DFT results

B1 Ca1 H1 O3 [No. 4] | r2SCAN | nearest neighbours (H–O) 0.98 Å | nearest neighbours (B–O) 1.35 Å | nearest neighbours (Ca–O) 2.32 Å